First-principles data

crystal & symmetry & case & theory & result \\
\hline
TaCoRh & C2/m & -1.5% biaxial strain in the (001) plane & optB86b-vdW & density of electronic states g(E) within roughly 0.2 eV on either side of the Fermi level 0.755 states/eV per atom; total energy per atom referenced to zero strain 8.741 meV/atom; average of the two in-plane principal stresses (tension taken as positive) -6.864 GPa \\
CdV4GaC2 & P-6m2 & - & r²SCAN+SOC & density of electronic states g(E) within roughly 0.2 eV on either side of the Fermi level 0.489 states/eV per atom \\
zinc silicide Zn$_{2}$Si & Immm & - & HSE & density of electronic states g(E) within roughly 0.2 eV on either side of the Fermi level 0.283 states/eV per atom; mean Fermi velocity ⟨v$_{F}$⟩ 13.38 10⁵ m/s \\
lead germanide PbGe$_{3}$ & Cmcm & - & LDA & density of electronic states g(E) within roughly 0.2 eV on either side of the Fermi level 0.110 states/eV per atom \\
Ta6GeSi2 & P-62m & - & TM & density of electronic states g(E) within roughly 0.2 eV on either side of the Fermi level 0.866 states/eV per atom \\
Ba-Ni compound BaNi$_{3}$ & R$\bar{3}$m & under uniaxial strain of -1% in the [0001] direction & r²SCAN+rVV10 & density of electronic states g(E) within roughly 0.2 eV on either side of the Fermi level 0.790 states/eV per atom; mean Fermi velocity ⟨v$_{F}$⟩ 3.200 10⁵ m/s; total energy per atom referenced to zero strain 0.737 meV/atom; uniaxial stress σ (positive in tension) -1.286 GPa \\
hafnium iron nickel silicide HfFeNiSi$_{2}$ & I$\bar{4}$m2 & uniaxial [001] strain of -2.4%, laterally clamped & r²SCAN+SOC & density of electronic states g(E) within roughly 0.2 eV on either side of the Fermi level 0.505 states/eV per atom; total energy per atom referenced to zero strain 8.997 meV/atom; uniaxial stress σ (positive in tension) -8.977 GPa \\
WGeSi & C2/m & - & GGA-PBEsol & density of electronic states g(E) within roughly 0.2 eV on either side of the Fermi level 0.160 states/eV per atom; shear modulus (VRH average) 174.9 GPa; modulus of elasticity (Hill average) 411.4 GPa; ρ × λ (directional average) 40.77 10⁻¹⁶ Ω m²; Poisson's ratio (Voigt–Reuss–Hill average) 0.176; longitudinal sound velocity v$_{l}$ (polycrystalline) 6.316 km/s \\
delta-AuSn & P63/mmc & +0.5% uniaxial strain along [0001] & r²SCAN & density of electronic states g(E) within roughly 0.2 eV on either side of the Fermi level 0.318 states/eV per atom; mean Fermi velocity ⟨v$_{F}$⟩ 12.03 10⁵ m/s \\
strontium magnesium platinum germanide SrMgPtGe$_{2}$ & I$\bar{4}$m2 & (001) in-plane biaxial strain of +0.75% & HSE & density of electronic states g(E) within roughly 0.2 eV on either side of the Fermi level 0.270 states/eV per atom; total energy per atom referenced to zero strain 0.988 meV/atom; average of the two in-plane principal stresses (tension taken as positive) 1.027 GPa \\
Ga$_{4}$N$_{3}$P & P3m1 & - & r²SCAN & density of electronic states g(E) within roughly 0.2 eV on either side of the Fermi level 0.050 states/eV per atom \\
Hf-Cu-Sn compound HfCuSn & F$\bar{4}$3m & in the HfIrSn lattice & vdW-DF3-opt1 & density of electronic states g(E) within roughly 0.2 eV on either side of the Fermi level 0.557 states/eV per atom; mean Fermi velocity ⟨v$_{F}$⟩ 5.226 10⁵ m/s \\
NiTe & R-3m & +2% uniaxial strain along [1-100], other dimensions held & r²SCAN-L & density of electronic states g(E) within roughly 0.2 eV on either side of the Fermi level 0.718 states/eV per atom; mean Fermi velocity ⟨v$_{F}$⟩ 4.739 10⁵ m/s \\
rock-salt TaC & Fm-3m & +1.5% shear strain between [001] and [110] & HSE & density of electronic states g(E) within roughly 0.2 eV on either side of the Fermi level 0.257 states/eV per atom; mean Fermi velocity ⟨v$_{F}$⟩ 11.63 10⁵ m/s; total energy per atom referenced to zero strain 1.593 meV/atom; tangential stress 3.163 GPa \\
Lu-Y-Cu compound LuY$_{2}$Cu & P4/mmm & - & TM & density of electronic states g(E) within roughly 0.2 eV on either side of the Fermi level 1.455 states/eV per atom; mean Fermi velocity ⟨v$_{F}$⟩ 2.468 10⁵ m/s \\
SrCu$_{2}$GeSi & I4mm & - & HSE & density of electronic states g(E) within roughly 0.2 eV on either side of the Fermi level 0.274 states/eV per atom \\